At the ωB97M-V//r²SCAN+rVV10 level, the etch step *Ga + *AsH + HF(g) + NH3(g) → *Ga-F + *AsH-H + NH3(g) (HF splitting its H-F bond over Ga and AsH, with NH3 as the proton's relay) on (110) surface of GaAs capped with one OH on each top-layer Ga and one H on each top-layer As (1.35 nm² cell) (remark: not checked against measurements; a better way to the gas may need less; other bonds change too; the surface is metastable, as it has a lower form) shows an overall barrier (largest rise from any state to a later one, desorption included) of 2.38 eV.

At the PBEsol ΔSCF on HSE06 geometries level, an As atom (bonded to 2 Ga at 2.39 to 2.48 Å and 1 Al at 2.56 Å; 4.8 Å from the defect's centre; 0.7 Å into the GaAs from the interface) at an As dangling bond (backed by two Ga and one Al) (charge -1; 0.7 Å into the GaAs from the interface) in a stack of Al2O3 film on the As-terminated GaAs(001) substrate (remark: atoms' shifts narrowly missed their lab check; one small model of the interface) shows a core-level As 3d binding-energy shift (relative to the mean line inside the GaAs without the defect) of -0.85 eV, an initial-state part of the As 3d shift (relative to the mean line inside the GaAs without the defect) of -0.87 eV and a final-state (screening) part of the As 3d shift (relative to the mean line inside the GaAs without the defect) of 0.02 eV.

According to r²SCAN + Kubo-Greenwood on PBEsol geometries, randomly distributed Mo_Ti substitutional defects in TiN (Fm-3m, No. 225) (2.9 per 100 lattice sites, or 6% of the Ti sites, atoms at rest, averaged over directions) has a residual resistivity of 20.2 μΩ cm and a residual resistivity per defect concentration of 7.0 μΩ cm per % of sites.

At the LAK on r²SCAN geometries level, the metal with the most spin at an O vacancy holding one H (charge 0; with one electron trapped on metals) in amorphous phase of In-Ga-Zn-O with 1:3:6 cation stoichiometry (remark: not checked against measurements; a learned potential made the glass; the isotropic part lacks core polarization; such forms are almost never the stable ones; most sites may ionize in a larger cell) shows an isotropic ⁶⁷Zn hyperfine coupling (highest of 8 sites where that is Zn) of 456 MHz and a scatter (1σ) of the isotropic ⁶⁷Zn hyperfine coupling (over 8 sites where that is Zn) of 72 MHz.

According to r2SCAN, SiC (F-43m, No. 216) (in tension along [211], other stresses relaxed) has a distance between the Si-C neighbours that the load stretches most (at 0% tensile strain) of 1.886 Å, a distance between the Si-C neighbours that the load stretches most (at 1% tensile strain) of 1.897 Å, a distance between the Si-C neighbours that the load stretches most (at 2.5% tensile strain) of 1.915 Å, a distance between the Si-C neighbours that the load stretches most (at 5% tensile strain) of 1.948 Å, a distance between the Si-C neighbours that the load stretches most (at 7.5% tensile strain) of 1.986 Å and a distance between the Si-C neighbours that the load stretches most (at 10% tensile strain) of 2.031 Å.

According to rev-vdW-DF2, an ordered monolayer of the alkyne C8H6 (R-C≡CH → RCC* + ½ H2, R = phenyl) on adsorbate-free Al(111) surface (remark: not checked against measurements; a thicker slab binds a little more weakly; a small difference, which magnifies errors) has a reaction energy per added molecule (on going from 3.63 to 4.15 per nm², negative if favourable) of -2.0 eV and a reaction energy per added molecule (on going from 4.15 to 4.84 per nm², negative if favourable) of -0.2 eV.

At the PBEsol ΔSCF on r²SCAN+rVV10 geometries level, a surface Mo atom (bonded to 10 Mo, and to Cl and Ge of the adsorbate; 0.1 Å above the adsorbate-free surface's top heavy atom; one of 3 alike) beside reacted GeCl4 (split into Ge (on Mo) and 4 × Cl (on Mo)) on bare Mo(110) slab (coverage 0.89 per nm²) (remark: its lab check passed, but had no case like this; other products may be lower) shows a core-level Mo 3d5/2 binding energy (from the Fermi level, calibrated to one measured line) of 227.84 eV and a core-level Mo 3d5/2 binding-energy shift (relative to the substrate's own line) of -0.06 eV.

At the RPBE at r²SCAN's lattice level, a complex of a Be atom occupying an In lattice site and an O atom occupying a P lattice site (BeIn–OP) in InP (charge +2, Cs symmetry) shows a bond length Be-O (at the defect, 64-site cell, one k-point) of 1.509 Å.

At the HSE06 level, an O atom (bonded to 3 Al at 1.72 to 1.93 Å; 2.9 Å from the defect's centre; 2.9 Å into the amorphous Al2O3 from the interface) at an O vacancy with 2 N in place of 2 O beside it (charge +3; spin moment 1 μB; 0.5 Å into the amorphous Al2O3 from the interface) in a stack of Al2O3 on InGaZnO4 (both amorphous) (remark: one small model of the interface; includes a wider rearrangement of the stack; an unsure alignment; atoms move off their sites) shows an intrinsic-atomic-orbital (IAO) charge of O (ground state) of -0.89 e.

At the r²SCAN+rVV10 level, a surface O atom (bonded to H and In, and to Ga of the adsorbate; 0.8 Å above the adsorbate-free surface's top heavy atom) beside the adsorbed product of the step O-GaMe2* + H2O → O-GaMe(OH)* + CH4 (earlier: GaMe3 binds at O-H and loses Me as CH4) on hydroxylated bixbyite In2O3(111), with 3.4 bridging OH per nm² (coverage 0.56 per nm²) (remark: the product may have lower forms) shows a bond length O-H of 0.97 Å, a bond length O-In of 2.20 Å and a bond length O-Ga (to the adsorbate) of 1.93 Å.

According to r2SCAN, a Si vacancy near the interface of SiO2 on Si(001) (model 3) (2.1 Å into the Si from interface 1, at a site bonded to 4 Si, Fermi level at the VBM of Si, against Si) (remark: one site in one model; the defect moves or rebonds away from this site; its rebonding leaves an atom further out short of a bond; not checked against measurements) has a formation energy (charge -2) of 3.63 eV.

At the r²SCAN on HSE06 geometries level, a complex of a P atom occupying a Ge lattice site and a Sb atom occupying a Si lattice site (PGe–SbSi) in zinc-blende SiGe (an ordered alloy, charge +1, spin 1/2, about C3v symmetry, nucleus: Ge with 4 Si at 2.39 to 2.40 Å, 8.19 Å from the atom with the most spin, mean of 3 alike) shows a net spin on the atom (in its Voronoi cell) of 0.014 electrons.